Simulation summary

Task: estimate the r2SCANh result for Si2SnGe (Cm) (remark: doubtful: it includes the strain energy of another functional's geometry).
Answer: energy of mixing from SiSn and SiGe in the P63mc structure 20.70 meV/atom